Task: estimate the DFT (r2SCAN) result for monoclinic Zr₂CuGa₃ intermetallic (Cm).
Answer: volume 16.8 Å³ per atom

Q: What does DFT (r2SCAN) give for rhombohedral B3 Be1 N1 Zr3 (R3m)?
A: The volume is 11.2 Å³ per atom.

Q: What does r²SCAN+rVV10 give for ScMgAl2 (P3m1)?
A: The volume is 19.0 Å³ per atom.

Q: What does DFT (r2SCAN) give for beta-sodium azide?
A: The volume is 14.3 Å³ per atom.

Task: estimate the r²SCAN+rVV10 result for Cs2Cd2Te3 (P41212).
Answer: volume 41.2 Å³ per atom

Q: What does hybrid DFT (HSE06) give for monoclinic cesium scandium bromide (CsScBr₄) (P2₁/c)?
A: The volume is 40.4 Å³ per atom.

Q: What does DFT (r2SCAN) give for orthorhombic manganese arsenide (Mn₃As) (Cmcm)?
A: The volume is 15.3 Å³ per atom.

Q: What does r²SCAN+U give for rhombohedral manganese hafnium oxide (MnHfO₃) (R3̄)?
A: The volume is 12.2 Å³ per atom.